Relaxed structures from a DFT study of interstitial Na at the Te core of the 30° Shockley partial in ZnTe (F-43m)

They can include metastable forms and reference structures, such as a clean host or a free molecule. Learned potentials proposed many of the starting structures, and made any amorphous part.

The defect in the dipole's cell (NaTe288Zn288, charge +3), relaxed in r2SCAN:
577
Lattice="23.1802 -21.2111 1.0321 21.8721 21.2111 -1.1864 0 0 17.2967" pbc="T T T"
Zn 14.389 10.994 -0.461
Zn 29.387 11.072 -0.518
Te 29.391 13.706 -0.473
Te 16.913 6.575 -0.399
Te 24.447 6.624 -0.35
Zn 19.421 7.472 -0.355
Zn 26.924 7.531 -0.41
Te 19.407 10.121 -0.386
Te 26.906 10.169 -0.428
Zn 21.907 11.019 -0.378
Te 14.42 13.657 -0.45
Te 21.929 13.668 -0.353
Zn 16.933 14.531 -0.369
Zn 24.424 14.57 -0.381
Zn 24.517 3.985 -0.266
Te 24.483 17.219 -0.306
Zn 19.51 18.088 -0.265
Te 27.249 -0.445 -0.055
Zn 22.239 0.443 -0.062
Zn 29.68 0.512 -0.071
Te 19.762 -0.456 -0.025
Te 24.948 -3.969 0.127
Zn 19.913 -3.101 0.144
Te 17.428 -3.984 0.236
Zn 27.441 -3.095 0.15
Zn 14.849 0.389 0.202
Zn 17.493 -6.631 0.294
Te 32.588 -3.912 0.274
Te 15 -7.497 0.423
Zn 32.567 -6.603 0.361
Zn 12.491 -3.11 0.542
Zn 10.012 -6.647 0.612
Zn 35.128 -3.141 0.646
Te 10.021 -4.01 0.698
Te 40.174 -4.023 0.741
Zn 5.104 -3.083 0.826
Te 35.366 -0.452 0.944
Te 42.829 -0.465 0.898
Te 5.263 -0.427 0.943
Zn 10.183 0.474 0.914
Zn 40.364 0.447 0.955
Zn 2.777 0.468 1.017
Te 12.559 -0.569 1.134
Te 40.548 3.09 1.176
Zn 5.474 4.009 1.237
Te 10.521 3.092 1.316
Zn 35.688 4.097 1.33
Te 35.671 6.708 1.408
Zn 8.065 7.523 1.409
Zn 33.175 0.734 1.536
Te 33.179 3.292 1.595
Zn 13.087 3.864 1.642
Te 13.115 6.535 1.641
Zn 30.65 7.585 1.613
Te 30.646 10.208 1.628
Te 28.188 6.656 1.746
Zn 15.629 7.436 1.748
Te 15.639 10.097 1.711
Zn 25.651 11.044 1.741
Zn 28.15 14.586 1.704
Zn 28.229 4.025 1.821
Te 20.692 6.605 1.817
Zn 23.185 7.502 1.809
Te 23.161 10.145 1.783
Zn 18.146 10.99 1.772
Te 18.176 13.647 1.793
Te 25.662 13.688 1.772
Zn 20.68 14.544 1.813
Te 18.279 3.057 1.873
Te 25.783 3.093 1.904
Zn 20.772 3.965 1.902
Te 20.74 17.196 1.887
Zn 23.241 18.108 1.866
Te 23.522 -0.449 2.106
Te 30.975 -0.435 2.118
Zn 25.985 0.458 2.086
Zn 18.59 0.434 2.164
Te 26.143 -18.096 2.257
Zn 21.176 -17.21 2.302
Te 21.192 -3.982 2.3
Te 28.739 -3.957 2.336
Zn 23.677 -3.093 2.275
Te 16.142 -0.499 2.332
Te 21.243 -14.567 2.387
Te 28.733 -14.555 2.365
Zn 23.742 -13.672 2.356
Te 23.77 -11.023 2.393
Zn 18.787 -10.154 2.446
Zn 26.27 -10.14 2.397
Te 18.763 -7.514 2.439
Te 26.27 -7.487 2.378
Zn 21.253 -6.629 2.379
Zn 28.773 -6.621 2.418
Zn 16.204 -3.152 2.429
Zn 31.249 -3.112 2.385
Zn 16.306 -13.664 2.48
Te 16.293 -11.036 2.525
Te 31.287 -11.031 2.468
Te 33.825 -7.501 2.549
Zn 33.8 -10.176 2.589
Zn 13.769 -6.686 2.634
Zn 11.275 -10.155 2.696
Zn 36.347 -6.67 2.737
Te 13.739 -4.055 2.679
Te 11.267 -7.525 2.751
Te 36.4 -4 2.811
Zn 8.812 -3.106 2.886
Zn 38.936 -3.133 2.906
Te 6.318 -3.981 2.975
Te 39.096 -0.47 3.1
Te 8.927 -0.444 3.052
Zn 6.458 0.479 3.145
Zn 36.667 0.503 3.129
Zn 44.081 0.454 3.067
Te 1.502 -0.445 3.156
Te 6.717 3.118 3.403
Zn 39.35 4.007 3.354
Te 36.845 3.124 3.465
Zn 9.243 3.989 3.475
Te 9.318 6.633 3.583
Zn 34.422 7.566 3.595
Te 11.874 10.124 3.737
Zn 31.886 4.128 3.778
Te 31.918 6.732 3.759
Zn 11.848 7.455 3.773
Zn 29.384 11.059 3.805
Te 14.436 2.97 3.885
Te 16.906 6.557 3.923
Zn 26.926 7.528 3.913
Te 19.402 10.113 3.938
Te 26.902 10.164 3.896
Zn 14.386 10.992 3.861
Zn 21.901 11.013 3.946
Te 14.418 13.655 3.873
Te 29.383 13.691 3.85
Zn 24.413 14.564 3.943
Te 29.488 3.127 3.989
Zn 16.958 3.903 3.999
Te 24.449 6.626 3.973
Zn 19.412 7.462 3.969
Te 21.92 13.662 3.971
Zn 16.931 14.53 3.954
Te 24.46 17.212 4.017
Te 22.055 3.082 4.076
Zn 24.527 3.988 4.056
Zn 19.505 18.089 4.057
Te 19.859 -0.468 4.309
Te 27.248 -0.445 4.272
Zn 22.311 0.45 4.269
Zn 29.68 0.509 4.255
Zn 24.897 -17.2 4.425
Te 22.395 -18.11 4.454
Te 24.98 -14.554 4.513
Zn 27.484 -13.665 4.527
Te 22.508 -7.5 4.544
Zn 25.003 -6.62 4.532
Te 24.949 -3.968 4.452
Zn 19.961 -3.114 4.469
Zn 27.442 -3.095 4.474
Zn 14.849 0.412 4.475
Te 17.517 -14.569 4.63
Zn 20.014 -13.678 4.56
Te 20.025 -11.035 4.602
Te 27.526 -11.012 4.563
Zn 22.521 -10.148 4.558
Zn 30.034 -10.141 4.622
Te 30.053 -7.475 4.597
Zn 17.526 -6.672 4.621
Te 17.491 -4.029 4.56
Te 32.587 -3.91 4.599
Zn 15.051 -10.215 4.712
Te 15.051 -7.592 4.737
Zn 32.565 -6.601 4.687
Te 12.535 -11.023 4.835
Zn 10.008 -6.686 4.933
Zn 12.507 -3.301 4.899
Te 10 -4.047 5.026
Zn 35.128 -3.14 4.971
Te 40.17 -4.024 5.064
Zn 5.075 -3.089 5.149
Te 42.825 -0.464 5.217
Te 35.368 -0.452 5.27
Te 5.177 -0.432 5.266
Zn 40.361 0.448 5.278
Zn 2.711 0.476 5.337
Zn 10.041 0.493 5.263
Te 12.453 -0.652 5.499
Te 40.544 3.091 5.502
Te 10.531 3.076 5.641
Zn 5.457 4.016 5.564
Zn 35.688 4.093 5.657
Te 35.672 6.703 5.736
Zn 8.062 7.517 5.742
Zn 33.176 0.731 5.866
Te 33.179 3.29 5.922
Zn 30.649 7.577 5.938
Zn 13.117 3.865 5.972
Te 13.113 6.532 5.959
Te 15.637 10.096 6.032
Te 30.642 10.199 5.952
Zn 28.14 14.57 6.026
Zn 28.23 4.023 6.146
Te 20.696 6.608 6.139
Te 28.187 6.653 6.071
Zn 15.629 7.435 6.065
Zn 23.187 7.501 6.132
Te 23.159 10.143 6.106
Zn 18.144 10.989 6.094
Zn 25.649 11.038 6.066
Te 18.172 13.645 6.116
Te 25.653 13.681 6.095
Zn 20.675 14.542 6.137
Te 18.294 3.063 6.186
Te 25.784 3.093 6.23
Zn 20.784 3.968 6.219
Te 20.73 17.194 6.211
Zn 23.228 18.107 6.192
Te 30.974 -0.435 6.446
Zn 18.649 0.449 6.449
Zn 25.997 0.459 6.422
Te 16.217 -0.521 6.543
Te 23.538 -0.448 6.456
Te 26.126 -18.092 6.584
Zn 21.171 -17.208 6.627
Te 21.207 -3.985 6.641
Zn 23.689 -3.093 6.607
Te 21.239 -14.565 6.714
Te 28.726 -14.55 6.691
Zn 23.738 -13.67 6.681
Te 23.767 -11.021 6.72
Zn 26.267 -10.139 6.722
Te 26.268 -7.485 6.704
Zn 21.261 -6.632 6.712
Zn 28.771 -6.619 6.744
Te 28.737 -3.955 6.662
Zn 16.258 -3.176 6.726
Zn 31.248 -3.112 6.71
Zn 16.309 -13.675 6.815
Te 31.286 -11.035 6.796
Zn 18.79 -10.163 6.779
Te 18.774 -7.523 6.782
Te 16.298 -11.05 6.871
Zn 33.799 -10.18 6.912
Te 33.824 -7.504 6.873
Zn 13.797 -6.826 6.924
Te 13.836 -4.206 6.938
Zn 11.272 -10.177 7.019
Te 11.267 -7.548 7.072
Zn 36.346 -6.672 7.061
Te 36.4 -4.001 7.135
Zn 8.773 -3.132 7.205
Zn 38.936 -3.133 7.231
Te 6.288 -3.998 7.292
Te 8.765 -0.465 7.34
Te 39.1 -0.47 7.427
Zn 44.06 0.454 7.396
Te 1.476 -0.446 7.489
Zn 6.332 0.507 7.459
Zn 36.67 0.502 7.456
Te 6.708 3.124 7.727
Zn 39.35 4.006 7.684
Te 36.845 3.123 7.793
Zn 9.259 3.96 7.801
Te 9.32 6.61 7.911
Zn 34.423 7.567 7.921
Zn 31.886 4.129 8.104
Te 31.918 6.733 8.085
Zn 11.847 7.448 8.094
Te 11.874 10.117 8.059
Zn 29.387 11.063 8.128
Te 14.497 3.016 8.194
Te 16.922 6.584 8.243
Zn 26.927 7.529 8.238
Te 26.905 10.166 8.219
Zn 14.385 10.99 8.183
Te 14.417 13.653 8.197
Te 29.39 13.698 8.169
Te 29.488 3.128 8.316
Zn 17.002 3.94 8.317
Te 24.45 6.626 8.297
Zn 19.426 7.477 8.292
Te 19.406 10.124 8.261
Zn 21.905 11.017 8.271
Te 21.919 13.665 8.295
Zn 16.93 14.529 8.279
Zn 24.412 14.562 8.268
Te 24.452 17.209 8.341
Te 12.522 -0.662 8.391
Te 22.052 3.084 8.402
Zn 24.525 3.988 8.381
Zn 19.505 18.088 8.386
Te 19.825 -0.459 8.645
Te 27.251 -0.444 8.608
Zn 14.947 0.434 8.622
Zn 22.287 0.451 8.603
Zn 29.684 0.51 8.586
Te 22.386 -18.109 8.779
Zn 24.886 -17.196 8.752
Te 24.975 -14.551 8.838
Te 24.951 -3.968 8.787
Zn 19.959 -3.104 8.797
Zn 27.444 -3.094 8.804
Zn 20.014 -13.678 8.891
Zn 27.479 -13.663 8.854
Te 20.025 -11.034 8.938
Te 27.524 -11.01 8.888
Zn 22.521 -10.147 8.888
Zn 30.034 -10.141 8.947
Te 22.509 -7.499 8.879
Te 30.053 -7.475 8.921
Zn 17.521 -6.66 8.949
Zn 25.004 -6.62 8.862
Te 17.487 -4.015 8.898
Te 32.587 -3.91 8.923
Te 17.517 -14.57 8.967
Zn 32.566 -6.602 9.01
Zn 12.532 -3.297 9.027
Zn 15.051 -10.208 9.056
Te 15.048 -7.583 9.092
Te 12.536 -11.021 9.164
Zn 10.015 -6.668 9.251
Te 10.021 -4.025 9.322
Zn 35.128 -3.141 9.295
Te 40.17 -4.024 9.39
Zn 10.122 0.461 9.411
Zn 5.065 -3.096 9.472
Te 35.369 -0.453 9.595
Te 42.828 -0.465 9.555
Te 5.136 -0.439 9.597
Zn 40.363 0.445 9.609
Zn 2.681 0.478 9.671
Te 40.545 3.089 9.831
Te 10.593 3.023 9.944
Zn 5.453 4.018 9.887
Zn 35.69 4.098 9.983
Te 35.672 6.709 10.064
Zn 8.064 7.511 10.064
Zn 33.18 0.735 10.192
Te 33.181 3.293 10.248
Zn 13.163 3.861 10.294
Te 13.122 6.531 10.277
Zn 30.65 7.586 10.262
Te 30.647 10.21 10.276
Zn 28.146 14.577 10.346
Te 28.188 6.656 10.396
Zn 15.634 7.442 10.387
Te 15.64 10.102 10.356
Te 23.163 10.145 10.43
Zn 18.147 10.994 10.419
Zn 25.652 11.041 10.389
Te 18.175 13.649 10.442
Te 25.659 13.684 10.417
Te 18.287 3.07 10.513
Zn 20.779 3.967 10.545
Zn 28.228 4.025 10.471
Te 20.697 6.609 10.463
Zn 23.188 7.502 10.457
Zn 20.679 14.544 10.464
Te 20.737 17.196 10.539
Zn 23.237 18.107 10.523
Te 25.781 3.094 10.556
Te 16.069 -0.478 10.836
Te 23.516 -0.446 10.788
Te 30.979 -0.434 10.773
Zn 18.536 0.44 10.763
Zn 25.981 0.46 10.751
Te 26.121 -18.091 10.907
Zn 23.678 -3.091 10.937
Zn 21.17 -17.209 10.955
Te 21.241 -14.567 11.042
Te 28.725 -14.549 11.016
Zn 23.739 -13.67 11.009
Te 23.769 -11.022 11.047
Zn 26.269 -10.139 11.049
Te 26.271 -7.486 11.031
Zn 21.252 -6.624 11.041
Te 21.193 -3.976 10.975
Te 28.74 -3.955 10.989
Zn 16.2 -3.132 11.029
Zn 31.25 -3.112 11.035
Zn 16.307 -13.662 11.149
Te 31.287 -11.04 11.118
Zn 18.785 -10.148 11.109
Te 18.761 -7.506 11.117
Zn 28.773 -6.618 11.069
Te 16.294 -11.033 11.215
Zn 33.799 -10.18 11.232
Te 33.825 -7.505 11.195
Zn 13.77 -6.683 11.231
Te 13.743 -4.049 11.222
Zn 11.275 -10.152 11.341
Te 11.268 -7.52 11.393
Zn 36.347 -6.673 11.385
Te 36.4 -4.002 11.46
Zn 8.793 -3.119 11.517
Te 6.304 -3.991 11.605
Zn 38.936 -3.135 11.557
Te 8.832 -0.455 11.552
Zn 6.386 0.488 11.736
Zn 44.074 0.452 11.734
Te 39.099 -0.472 11.755
Te 1.493 -0.447 11.84
Zn 36.67 0.503 11.781
Te 6.72 3.113 12.037
Zn 39.351 4.008 12.01
Te 36.847 3.125 12.118
Zn 9.267 3.935 12.073
Te 9.329 6.592 12.223
Zn 34.423 7.584 12.245
Zn 31.886 4.136 12.428
Te 31.92 6.742 12.409
Zn 11.848 7.453 12.404
Te 11.874 10.12 12.381
Te 14.494 3.032 12.531
Te 26.905 10.168 12.544
Zn 14.387 10.991 12.508
Zn 29.386 11.069 12.452
Te 14.418 13.654 12.522
Te 29.388 13.703 12.493
Te 29.489 3.131 12.64
Zn 16.996 3.95 12.643
Te 16.924 6.593 12.567
Te 24.448 6.624 12.623
Zn 19.43 7.481 12.615
Zn 26.924 7.53 12.563
Te 19.411 10.128 12.586
Zn 21.91 11.022 12.595
Te 21.929 13.67 12.62
Zn 16.932 14.53 12.604
Zn 24.424 14.569 12.592
Te 12.39 -0.588 12.744
Te 22.042 3.082 12.728
Zn 24.518 3.984 12.707
Te 24.478 17.217 12.666
Zn 19.509 18.087 12.712
Te 27.249 -0.443 12.929
Zn 22.229 0.445 12.923
Zn 29.681 0.513 12.908
Te 19.749 -0.45 12.963
Zn 14.781 0.411 12.967
Te 22.392 -18.111 13.105
Zn 24.892 -17.199 13.08
Te 24.948 -3.968 13.11
Zn 19.915 -3.094 13.12
Zn 27.441 -3.093 13.128
Te 24.979 -14.554 13.164
Zn 20.015 -13.675 13.216
Zn 27.482 -13.664 13.18
Te 27.527 -11.012 13.213
Zn 22.522 -10.146 13.213
Te 22.508 -7.498 13.202
Te 30.056 -7.475 13.244
Zn 25.003 -6.62 13.186
Te 17.429 -3.974 13.217
Te 32.589 -3.912 13.247
Te 17.519 -14.567 13.292
Te 20.026 -11.031 13.261
Zn 30.035 -10.14 13.267
Zn 17.492 -6.622 13.274
Zn 32.568 -6.603 13.334
Zn 15.031 -10.136 13.378
Te 15.002 -7.496 13.412
Zn 12.478 -3.111 13.397
Te 12.533 -11.001 13.488
Zn 10.009 -6.652 13.572
Te 10.012 -4.016 13.646
Zn 35.129 -3.141 13.619
Te 40.173 -4.024 13.715
Zn 10.12 0.433 13.682
Zn 5.1 -3.088 13.797
Te 35.367 -0.452 13.917
Te 42.829 -0.466 13.883
Te 5.24 -0.432 13.929
Zn 40.365 0.444 13.934
Zn 2.761 0.469 14.001
Te 40.549 3.087 14.153
Zn 5.472 4.012 14.208
Te 10.564 3.059 14.286
Zn 35.69 4.102 14.305
Te 35.672 6.715 14.384
Zn 8.069 7.513 14.373
Zn 33.179 0.738 14.509
Te 33.181 3.296 14.569
Zn 13.14 3.938 14.584
Te 13.12 6.575 14.609
Zn 30.65 7.592 14.586
Te 30.647 10.216 14.601
Te 28.189 6.658 14.72
Zn 15.647 7.45 14.715
Te 15.644 10.108 14.683
Zn 18.151 10.997 14.744
Zn 25.654 11.047 14.714
Te 25.669 13.692 14.744
Zn 28.158 14.591 14.674
Te 18.278 3.069 14.837
Zn 28.226 4.026 14.795
Te 20.694 6.607 14.789
Zn 23.186 7.503 14.782
Te 23.165 10.147 14.755
Te 18.18 13.652 14.766
Zn 20.684 14.547 14.787
Zn 23.25 18.108 14.844
Te 25.778 3.094 14.879
Zn 20.774 3.965 14.874
Te 20.747 17.198 14.862
Te 23.503 -0.447 15.092
Te 30.98 -0.434 15.094
Zn 18.477 0.438 15.11
Zn 25.97 0.458 15.065
Te 26.141 -18.095 15.228
Te 15.981 -0.454 15.221
Zn 21.175 -17.211 15.279
Te 28.733 -14.553 15.337
Zn 23.742 -13.672 15.333
Te 21.177 -3.974 15.285
Te 28.741 -3.956 15.31
Zn 23.666 -3.092 15.254
Te 21.245 -14.568 15.363
Te 23.772 -11.024 15.369
Te 31.289 -11.038 15.435
Zn 18.782 -10.14 15.426
Zn 26.271 -10.14 15.372
Te 18.752 -7.497 15.425
Te 26.273 -7.487 15.352
Zn 21.245 -6.621 15.358
Zn 28.775 -6.62 15.392
Zn 16.159 -3.106 15.377
Zn 31.251 -3.112 15.358
Zn 16.302 -13.645 15.463
Te 16.285 -11.012 15.519
Te 33.826 -7.505 15.52
Zn 33.801 -10.181 15.558
Zn 13.737 -6.602 15.581
Te 13.678 -3.952 15.595
Na 12.469 0.643 15.593
Zn 11.274 -10.137 15.667
Te 11.258 -7.504 15.721
Zn 36.348 -6.673 15.71
Te 36.4 -4.002 15.784
Zn 8.827 -3.1 15.849
Te 6.331 -3.975 15.939
Zn 38.936 -3.135 15.881
Te 9.009 -0.435 15.956
Te 39.095 -0.472 16.077
Zn 6.515 0.481 16.085
Zn 36.667 0.504 16.103
Zn 44.092 0.452 16.051
Te 1.517 -0.446 16.15
Zn 39.351 4.008 16.327
Te 6.735 3.119 16.363
Te 36.846 3.125 16.438
Zn 9.259 3.987 16.433
Te 9.325 6.632 16.547
Zn 34.423 7.583 16.567
Zn 31.886 4.135 16.75
Te 31.92 6.741 16.731
Te 11.876 10.128 16.711
Zn 11.848 7.462 16.757
Te 14.461 3.009 16.863
Te 29.489 3.13 16.961
Zn 16.997 3.929 16.97
Te 22.042 3.081 17.053
Te 22.401 -18.111 17.427
Zn 24.904 -17.203 17.4
Te 24.984 -14.556 17.486
Zn 20.015 -13.676 17.534
Zn 27.487 -13.667 17.502
Te 27.529 -11.014 17.536
Zn 22.522 -10.147 17.531
Te 22.508 -7.499 17.515
Zn 25.003 -6.62 17.505
Te 17.519 -14.567 17.601
Te 20.027 -11.033 17.573
Zn 30.037 -10.143 17.589
Te 30.056 -7.477 17.567
Zn 15.03 -10.137 17.69
Te 12.533 -11.003 17.808
